Q: What does DFT-PBEsol give for TiNi$_5$ (#65) (-1% [001] uniaxial strain)?
A: The DOS within ~0.2 eV of E$_F$ is 1.054 states/eV per atom, the strain energy per atom is 0.553 meV atom⁻¹ and the uniaxial stress (+ tensile, − compressive) is -1.607 GPa.

Q: What does DFT (LDA) give for Sc4Au3In (R-3m) (at 4.5 GPa)?
A: The DOS within ~0.2 eV of E$_F$ is 0.797 states/eV per atom.

Q: What does DFT-r2SCAN give for Ta$_5$Ru (#123)?
A: The DOS within ~0.2 eV of E$_F$ is 0.693 states/eV per atom, the intraband plasma frequency ω$_p$ (isotropic average) is 6.061 eV, the ħω_p,ab is 6.815 eV, the intraband plasma frequency ω$_p$ (E ∥ c) is 4.163 eV, the mean ρ$_0$ × λ over crystal directions is 8.489 10⁻¹⁶ Ω m² and the in-plane ρ$_0$ × λ (⊥ c) is 6.576 10⁻¹⁶ Ω m².

Q: What does DFT-HSE06 give for Cu$_3$Zn$_2$Al (#65)?
A: The DOS within ~0.2 eV of E$_F$ is 0.157 states/eV per atom.

Q: What does HISS give for TiNb$_5$ (#65) (at a pressure of 7.5 GPa)?
A: The DOS within ~0.2 eV of E$_F$ is 1.002 states/eV per atom.

Task: estimate the DFT-PBEsol result for YAgAu$_2$ (#123).
Answer: DOS within ~0.2 eV of E$_F$ 0.610 states/eV per atom, Fermi velocity averaged over the Fermi surface 5.721 10⁵ m/s, G$_{Hill}$ 22.44 GPa, Hill Young's modulus E$_H$ 62.92 GPa, elastic tensor component C$_{11}$ 133.8 GPa and elastic tensor component C$_{12}$ 87.32 GPa

Task: estimate the HSEsol+SOC result for Sr$_2$Ru$_4$Ge$_2$AsP (#38) (+1% biaxial strain parallel to (100)).
Answer: DOS within ~0.2 eV of E$_F$ 0.319 states/eV per atom, strain energy per atom 2.365 meV atom⁻¹ and mean biaxial stress (tension positive) 2.058 GPa

Task: estimate the HSEsol result for SrZn$_2$AgGa (#107) (fixed SrZn$_2$InGa cell).
Answer: DOS within ~0.2 eV of E$_F$ 0.453 states/eV per atom